Compound	Symmetry	System	Functional	Remark	Result
amorphous SiO2 with 4.1 OH per nm²	-	band of the O-H stretch of hydrogen-bonded OH bonded to Si (the higher in wavenumber of 2 such; one mode per cell) at the reacting site after the step O-H* + O-Hf(OH)3* → (O)2Hf(OH)2* + H2O (earlier: HfCl4 binds at O-H and loses Cl as HCl, then H2O replaces the grafted group's Cl with OH, releasing HCl (three times)), 1.5 nm² cell	rev-vdW-DF2	such values missed their lab check in r2SCAN+rVV10; one small patch, and a learned potential made the glass; the product may have lower forms	harmonic frequency ω 3272 cm^-1
the gas-phase dissociative ionization e⁻ + Se(NEt2)(OH) → Se(NEt2) + OH⁺ + 2 e⁻	-	-	CCSD(T)//ωB97X-D3(BJ)	not checked against measurements	thermochemical reaction threshold ΔE(0 K) 15.54 eV
wurtzite-phase CdS (P6_3mc) with an Al concentration of 5.5×10²⁰ cm⁻³ (2.78% of the Cd sites)	-	without spin-orbit coupling, r2SCAN+rVV10 cell size and shape kept as before doping, periodically spaced neutral dopants	LAK on r²SCAN geometries	not checked against measurements	band velocity at the Fermi surface normalized to the undoped band's (corrected for the dopant array's band folding) 0.99; Fermi-surface spectral weight of the unfolded band 98 %; aluminum admixture in the band at the Fermi energy 1.0 %; replaced-atom character of the undoped band at the Fermi surface 1.3 %
wurtzite GaN	P63mc	Pd on Ga's site, charge -1, spin 1, about Cs symmetry, nucleus: N with 3 Ga at 1.90 to 1.91 Å and 1 Pd at 2.14 Å, 2.14 Å from the atom with the most spin	r²SCAN on HSE06 geometries	-	¹⁴N nuclear quadrupole coupling constant 0.43 MHz; spin density integrated over the atom's Voronoi cell 0.233 electrons
Ta single atom + 2 V_Se2 (adjacent columns) in free-standing 1H-MoSe2 monolayer	-	at the first-order saddle point of the penetration path	r²SCAN+rVV10	-	deformation energy of the sheet 1.86 eV
MoP	P-6m2, #187	Pt diffusion via vacancies, Mo-site substitutional–vacancy pair, vacancy also on the Mo site	r2SCAN	not checked against measurements; a structure wasn't relaxed in its final electronic state; a saddle isn't fully relaxed; an upper bound; activation energies built on it missed their lab check	in-plane migration barrier, (001) plane 3.73 eV; upper bound on the 3D migration barrier 5.28 eV; highest transition-state energy among the impurity hops, referenced to the ground-state impurity–vacancy complex 0.68 eV
zinc-blende AlP	F-43m, #216	Se at the P position (SeP)	DD-RSH-CAM + a hydrogenic model with r²SCAN's band mass	this method missed its lab check	(0/+) defect level above the top of the valence band 2.44 eV; (0/+) defect level below the bottom of the conduction band 0.05 eV
SnO2 (P42/mnm) with P on 2.08% of the Sn sites (5.7×10²⁰ cm⁻³)	-	periodic array of neutral dopants, at the undoped r2SCAN lattice, no spin-orbit coupling	TASK on r²SCAN geometries	not checked against measurements	number of conduction electrons per impurity atom 1
Cu(hfac)(vtms) adsorbed on Al/Cu-terminated θ-CuAl2(101)	-	hfac: hexafluoroacetylacetonate, vtms: vinyltrimethylsilane, SiC5H12	detailed balance with unit sticking on optB88-vdW//rev-vdW-DF2	the same calculation in rev-vdW-DF2 missed its lab check on binding energies; some starts fell apart, so it may be short-lived	log10(k_d/s⁻¹) for desorption at 200 °C -7.6; log10(k_d/s⁻¹) for desorption at 300 °C -3.1; log10(k_d/s⁻¹) for desorption at 400 °C 0.0
β-Ga2O3	-	complex formed by Li at the Ga position and S at the O position (LiGa–SO), charge +1, spin 1/2, on the Ga site with 4 O at a mean 1.84 Å and the O site with 3 Ga at a mean 1.91 Å, about C1 symmetry, nucleus: O with 3 Ga at 1.84 to 1.97 Å, 2.78 Å from the atom with the most spin	r²SCAN on HSE06 geometries	this charge is never the stable one; in a test radical the isotropic part was over 25% off the all-electron value	isotropic hyperfine interaction with the oxygen-17 nucleus -38.2 MHz; anisotropic ¹⁷O hyperfine coupling constant b (A∥ = a + 2b) -14.4 MHz
reactant complex (RC) for the ligand-exchange reaction IrCl3 + AlH(CH3)2 → IrHCl2 + Al(CH3)2Cl in the gas phase	-	on the triplet surface	ωB97X-D3(BJ)	-	scissile Ir–Cl bond distance 2.35 Å; Ir-Cl MBO (bond broken on reaction) 0.54; scissile Al–H bond distance 1.58 Å; Al-H MBO (bond broken on reaction) 0.94; iridium–hydrogen distance for the bond that the reaction forms 4.07 Å; MBO(Ir–H) for the bond formed during the reaction 0.00
free-standing Hf0.5Zr0.5O2 slab (parent phase: monoclinic P21/c, orientation: (010), cation layers: 5)	-	layered order with Hf and Zr each on every other plane, no surface passivation	r²SCAN+rVV10	not checked against measurements	specific surface energy (mean of both faces) 1.7 J m⁻²; energy difference E − E_m (m: bulk monoclinic P21/c phase) 561.1 meV per cation; absolute value of the vacuum-level discontinuity across the film 0.01 eV
diamond (C)	-	F at an interstitial site (F(i)), q = -1, defect density 1×10²⁰ cm⁻³, without phonon-carrier scattering	PBEsol (partly with r²SCAN force constants) + T-matrix and Boltzmann transport	the same calculation in r2SCAN missed its lab check on dopants that give free carriers; may not be converged in the phonon mesh; from a small supercell, whose images affect the defect strongly; rough, as an atom is too loosely held to be harmonic	relative decrease in lattice thermal conductivity κ_L at room temperature 64 %; excess thermal resistivity at room temperature 0.77 m K/kW
amorphous Ga-Zn oxide (Ga:Zn = 2:1)	-	Zn atom (bonded to 4 O; 3.37 Å from the defect) at an O vacancy holding one H (charge +1; as H on metal; the missing O was bonded to 2 Ga and 2 Zn; nearest metals Zn at 1.9 Å, Ga at 1.9 Å, Zn at 2.4 Å, Ga at 2.4 Å and Zn at 3.4 Å)	HSE06 on r²SCAN geometries	such values missed their lab check; a learned potential made the glass	⁶⁷Zn quadrupole coupling C_Q (eQV_zz/h) 17.3 MHz
interface-adjacent O vacancy for o-HfO2(100) on a-Al2O3	-	orthorhombic HfO2, 2.8 Å from interface 2, Hf CN = 4	TASK	one site in one model; a metastable level in HSE06; the same calculation in HSE06 missed its lab check	thermodynamic transition level (+1/0) with respect to the valence band maximum of orthorhombic HfO2 3.32 eV
cubic GaAs	-	complex formed by a Ga antisite on the As site and a Ga antisite on the As site (GaAs–GaAs), charge 0, spin 1, about Cs symmetry, nucleus: Ga with 3 As at 2.44 to 2.52 Å and 1 Ga at 2.56 Å, 2.56 Å from the atom with the most spin, mean of 2 alike	r²SCAN on HSE06 geometries	the ground state is unsure; the isotropic part lacks core polarization; in a test radical the isotropic part was over 25% off the all-electron value	⁶⁹Ga isotropic hyperfine coupling 23.1 MHz; ⁶⁹Ga anisotropic hyperfine parameter b (A∥ = a + 2b) 3.69 MHz
amorphous InGaO_x (In/Ga = 1/5)	-	O atom (of a hydroxyl; neighbours Ga at 1.88 Å (which has 3 O), Ga at 1.90 Å (4 O); H at 1.013 Å; 1.01 Å from the defect) at an O vacancy holding two H (charge +2; as one H on metal and a hydroxyl; the missing O was bonded to 1 In and 2 Ga; nearest metals Ga at 1.8 Å, Ga at 1.9 Å, In at 2.5 Å, Ga at 3.2 Å and Ga at 3.6 Å)	r²SCAN ΔSCF	a learned potential made the glass; without the cell's charged background, about 0.2 eV higher per unit of positive charge	O 1s binding energy relative to the average for oxygen in the defect-free film 1.52 eV
(-111) facet of monoclinic HfO2 hydroxylated to 2.3 terminal and 2.3 bridging OH sites per nm²	-	band of the rock of CH3 bonded to In (the higher in wavenumber of 2 such; 2 modes per cell) at the reacting site after the step O-H* + InMe3 → O-InMe2* + CH4, 1.3 nm² per periodic cell	rev-vdW-DF2	not checked against measurements; the product may have lower forms	IR intensity per cell with the field normal to the surface 33 km/mol
bare Cu(111)	-	N atom (bonded to 2 C and Zr; N-C 1.45 to 1.46 Å, N-Zr 2.08 Å) of intact adsorbed Zr(NEtMe)4, coverage 0.67 per nm²	RPBE ΔSCF on r²SCAN+rVV10 geometries	not checked against measurements; the hole is probably overscreened in this small cell; a charge-transfer final state, so the main line may lie higher	core-level N 1s binding-energy shift (relative to N bonded to 2 C and Zr in gaseous Zr(NEtMe)4, after adding the adsorbate-free surface's work function) -0.11 eV
one-electron reduction of aqueous [Cu(C5H10NO2S)(H2O)3]⁺ to neutral [Cu(C5H10NO2S)(H2O)2] with release of H2O	-	ligand, in any protonation state: L-methioninate	r²SCAN-D4/SMD//B3LYP-D4 with 12 explicit outer waters	the method's mean absolute error on like measurements is 0.30 V	E° vs SHE 0.02 V
InGaZnO4 (space group R3m) doped with 1.4×10²¹ cm⁻³ P on 11.1% of the In sites	-	separate Ga and Zn layers, neutral dopants (periodic supercell), pristine r2SCAN lattice, site symmetry C_s	r2SCAN	not checked against measurements; another form is close in energy, and other methods may prefer it	mean lattice strain Δa/a on cell relaxation 0.140 %; c-axis strain ε_c for an unconstrained cell 0.218 %; lattice strain ε_⊥c for an unconstrained cell 0.100 %; relative change in lattice parameter per unit dopant concentration 1.02 Å3; calculated change in E_g due only to the lattice strain from the dopants -0.018 eV
surface reaction Mo(NH2)(HI)I2(ads) → Mo(NH2)I2(ads) + HI(ads) on Mo/N-terminated β-Mo2N(001)	-	-	rev-vdW-DF2	this method puts whole depositions too far uphill; close to its periodic image, so may depend on the cell's size; the program warned about an electronic state	surface reaction energy ΔE, each adsorbate in its own cell -0.32 eV
hydrogen-passivated Si(100)-2×1 surface with one hydrogen atom on each dimer atom	-	etch step (*Si)2(*SiH)SiH + F2(g) → (*Si)2SiHF + *SiHF (F2 breaking the Si-Si dimer bond; biaxially strained by -2%), A_cell = 1.14 nm²	r²SCAN+rVV10	the molecule's second half may instead land elsewhere or escape	length of the shorter of the two Si-F bonds formed, in the product 1.60 Å; length of the longer of the two newly formed Si-F bonds in the product 1.60 Å
added K atom in a-Y2Si2O7	-	net charge +1, mean of the cells	HSE06 on r²SCAN geometries	not checked against measurements; a learned potential made the glass; a lower path may be missing	energy barrier to migrate 10 Å from the most stable site 3.58 eV
amorphous InZnO_x (In/Zn = 1/1)	-	O atom (bonded to 1 In and 3 Zn; 3.97 Å from the defect) at interstitial H (charge -1; as H on metal; nearest metals Zn at 1.6 Å, In at 1.9 Å, Zn at 2.2 Å, In at 3.2 Å and In at 3.2 Å)	r2SCAN	not checked against measurements; a learned potential made the glass; usually not the lowest form at this charge; without the cell's charged background, about 0.2 eV higher per unit of positive charge; with the core hole its sign may differ	O 1s binding energy shift without final-state effects, relative to the O average in the defect-free film 0.46 eV; O 1s binding energy shift in the initial-state approximation, relative to the same atom without the defect -0.04 eV
a-In–Ga–Zn–O with cation ratio In:Ga:Zn = 1:4:1	-	O atom (bonded to 3 Ga; to 4 Ga without the defect; 3.89 Å from the defect) at interstitial H (charge -1; as H on metal; nearest metals Ga at 1.6 Å, Zn at 2.4 Å, Ga at 2.8 Å, Zn at 2.9 Å and Ga at 3.0 Å)	r2SCAN	not checked against measurements; a learned potential made the glass; usually not the lowest form at this charge; without the cell's charged background, about 0.2 eV higher per unit of positive charge; with the core hole its sign may differ	O 1s binding energy shift without final-state effects, relative to the O average in the defect-free film -0.24 eV; O 1s binding energy shift in the initial-state approximation, relative to the same atom without the defect -0.29 eV
monoclinic ZrO2	-	complex formed by Ti at the Zr position and F at an interstitial site (Ti(Zr)–F(i)), charge -2, spin 1/2, about C1 symmetry, nucleus: O with 1 Ti at 2.00 Å and 2 Zr at 2.03 to 2.04 Å, 2.0 Å from the atom with the most spin	HSE06	-	isotropic hyperfine interaction with the oxygen-17 nucleus 4.67 MHz; anisotropic ¹⁷O hyperfine coupling constant b (A∥ = a + 2b) -2.15 MHz; ¹⁷O nuclear quadrupole coupling e²Qq/h 1.77 MHz; quadrupolar asymmetry parameter η_Q 0.58; spin density integrated over the atom's Voronoi cell 0.016 electrons; l = 0 projected spin population in the atom's PAW sphere -0.001 electrons
Al on Ga's site near the interface of pseudomorphic Al0.25Ga0.75N on GaN(0001)	-	6.2 Å into the GaN from interface 1, the Ga face, (0001), of GaN against Al0.25Ga0.75N, at a site bonded to 4 N	HISS	one site in one model; shallow levels aren't counted	lowest-energy charge state over the entire GaN bandgap 0.00 e
Sn/Au(100) (single adatom)	-	-	r²SCAN+rVV10	-	shortest distance to an Au atom at the transition state of the lowest-barrier hop 2.60 Å; saddle-point height over the outermost atom of the clean surface, lowest-energy hopping path 2.01 Å; net Bader charge at the saddle point of the lowest-energy hopping path 0.72 e; adatom local spin magnetic moment, magnitude, by Hirshfeld analysis at the saddle of the minimum-barrier hop 0.00 μ_B
hydroxylated (0001) surface of hexagonal La2O3 with 10.0 OH groups per nm²	-	O atom (in HO2; bonded to O, and to 3 La of the surface) of the adsorbed product of the step OH* + H2O2 → OOH* + H2O, adsorbed at an areal density of 0.83/nm²	PBEsol ΔSCF on r²SCAN+rVV10 geometries	its lab check passed, but had no case like this; one of several forms of this termination; the surface is metastable, as it has a lower form; the substrate's O line converged slowly; the product may have lower forms; a little less sure, as it converged slowly	binding energy offset of the oxygen 1s photoemission peak from the substrate's own peak 3.02 eV
amorphous SiO2 on amorphous InGaZnO4	-	Si atom (bonded to 3 O at 1.58 to 1.69 Å and 1 Si at 2.39 Å; 1.4 Å from the defect's centre; 2.0 Å into the amorphous SiO2 from the interface) at an O vacancy (charge 0; 3.2 Å into the amorphous SiO2 from the interface) in a stack	PBEsol ΔSCF on HSE06 geometries	atoms' shifts narrowly missed their lab check; one small model of the interface; the frozen core made Si's shifts 12% too large in test molecules	E_B − ⟨E_B⟩ for Si 2p (average taken inside the amorphous SiO2 without the defect) -1.37 eV; initial-state (IS) core-level shift ΔE_IS of Si 2p, with the mean binding energy inside the defect-free amorphous SiO2 taken as zero -0.63 eV; core-hole relaxation contribution to the Si 2p chemical shift vs. the defect-free a-SiO2 interior average -0.74 eV
C-type Y2O3	-	complex formed by Al at the Y position and Si at the Y position (AlY–SiY), charge 0, spin 1/2, on the Y site with 6 O at a mean 2.28 Å and the Y site with 6 O at a mean 2.28 Å, about C1 symmetry, nucleus: O with 4 Y at 2.22 to 2.30 Å, 4.18 Å from the atom with the most spin	PBEsol on HSE06 geometries	this charge is never the stable one	isotropic hyperfine interaction with the oxygen-17 nucleus -13.1 MHz; anisotropic ¹⁷O hyperfine coupling constant b (A∥ = a + 2b) -2.08 MHz; spin density integrated over the atom's Voronoi cell 0.052 electrons